amorphous InGaZnO_x (In/Ga/Zn molar ratio 1/3/2), O atom (bonded to 3 Ga; 3.29 Å from the defect) at an O vacancy holding one H (charge -1; as H on metal; the missing O was bonded to 1 In, 1 Ga and 2 Zn; nearest metals Zn at 1.4 Å, Ga at 1.6 Å, Zn at 2.3 Å, In at 2.4 Å and Ga at 3.4 Å) by r2SCAN meta-GGA (remark: not checked against measurements; a learned potential made the glass; it may ionize in a larger cell; metals trap two of the electrons, and in HSE06 such forms are almost never as stable as charge +1; without the cell's charged background, about 0.2 eV higher per unit of positive charge; with the core hole its sign may differ) -> O 1s BE shift (initial state only) vs. mean O BE of the defect-free film -0.40 eV, initial-state ΔBE(O 1s) vs. the same atom without the defect -0.07 eV
the gas-phase reaction Ti(tBu)Cl3 → TiCl3 + tBu by r²SCAN-D4//PBE0-D3(BJ) -> bond dissociation enthalpy, ΔH_298 191.8 kJ/mol
La/Mo co-substituted HfO2 (monoclinic, P21/c) with cation fractions of 6.25% and 3.12%, respectively, stress-free, one quasi-random Hf29La2MoO64 cell by DFT-LDA (remark: not checked against measurements) -> average high-frequency dielectric constant ε∞ 5.16
p(2×2) asymmetric-dimer reconstruction of clean Si(100), Al atom (in CH3AlCl; bonded to C and Cl, and to 2 Si of the surface) of reacted AlMe2Cl (split into CH3AlCl (on Si) and CH3 (on Si)), coverage 0.85 per nm² by r²SCAN ΔSCF on r²SCAN+rVV10 geometries (remark: not checked against measurements; other products may be lower) -> Al 2p3/2 core-electron binding energy shift (ΔCEBE) relative to Al attached to 2 C and Cl in an isolated (CH3)2AlCl molecule -2.58 eV, initial-state part of the Al 2p3/2 shift (relative to Al bonded to 2 C and Cl in gaseous AlMe2Cl) 0.16 eV, final-state (screening) part of the Al 2p3/2 shift (relative to Al bonded to 2 C and Cl in gaseous AlMe2Cl) -2.74 eV
SiMe3(OMe) adsorbed on Ru(0001), with a full layer of H in fcc hollows, coverage 0.99 per nm², intact by vdW-DF2 (remark: not checked against measurements) -> adsorption energy (negative if bound) -0.44 eV
extra O atom at the dangling bond of a Si atom bound to three C atoms near the interface of SiO2 on the (0001) and (000-1) faces of 4H-SiC, 0.8 Å into the 4H-SiC from interface 1, the Si face, (0001), of 4H-SiC against SiO2 by r2SCAN meta-GGA (remark: one site in one model; the site was built around H, so may be tight; a lower structure may be missing; not checked against measurements) -> Eb(O) at constant q = 0 (vs. free O atom, Eb > 0 means bound) 4.71 eV
gaseous ZrH4, name: zirconium tetrahydride by binary-encounter-Bethe (BEB) theory on Hartree-Fock orbitals with an ωB97M-V threshold (remark: not checked against measurements; Hartree-Fock's electronic state may differ from DFT's) -> total EI cross section (12 eV) 0.411 Å², total EI cross section (15 eV) 1.91 Å², total EI cross section (20 eV) 3.92 Å², total EI cross section (30 eV) 5.99 Å², total EI cross section (50 eV) 7.04 Å², total EI cross section (70 eV) 7.03 Å²
gaseous As(NMe2), name: (dimethylamido)arsenic by B2GP-PLYP-D3(BJ)//ωB97X-D3(BJ) (remark: not checked against measurements; a ground state's spin is unsure) -> electron affinity at the fixed neutral geometry 0.67 eV, adiabatic electron affinity 0.77 eV
gaseous MoO2(NMe2)2⁻, doublet, anion of: bis(dimethylamido)dioxomolybdenum by ωB97X-D3(BJ) -> centre-to-ligand Mo–O distance 1.728 Å, centre-to-ligand Mo–N distance 2.015 Å, angle between two Mo–N bonds 94 degrees, minimum bond angle θ(N–Mo–O) 110 degrees, maximum N-Mo-O angle 111 degrees, angle between two Mo–O bonds 118 degrees
H-covered AlN(0001), reaction Al(CH3)3(g) + H* → Al(CH3)2* + CH4(g) (exchange with a surface group; the molecule's C atom bonds to the surface group's H atom, and the rest of the molecule stays on the surface) at a surface Al atom, H on three top atoms in four, 1.00 nm² cell by transition-state theory on HSE06-D3(BJ)//r²SCAN+rVV10 (remark: not checked against measurements; other bonds change too) -> log10 of the number of barrier crossings per second per free site from the gas at 1 Torr, 1100 °C -0.3, log10 of the number of barrier crossings per second per free site from the gas at 1 Torr, 1350 °C -0.3, log10 of the number of barrier crossings per second per free site from the gas at 1 Torr, 1600 °C -0.3
gaseous OF2⁺, doublet, cation of: oxygen difluoride by ωB97X-D3(BJ) -> centre-to-ligand O–F distance 1.301 Å, angle between two O–F bonds 108 degrees
HfO2 (Pca21), vacancy of O next to a vacancy of O, charge +1, spin 1/2, on the O site with 3 Hf at a mean 2.10 Å and the O site with 4 Hf at a mean 2.18 Å, about C1 symmetry, nucleus: Hf with 5 O at 2.01 to 2.20 Å, 3.92 Å from the atom with the most spin by HSE06 hybrid DFT (remark: hardly checked against measurements for such a metal; the electron may be partly the host's own; the orbital term is left out, and may be large; the isotropic part lacks core polarization) -> Hf-177 isotropic HFCC -31.9 MHz, dipolar ¹⁷⁷Hf hyperfine coupling constant T (A∥ = a_iso + 2T) 6.78 MHz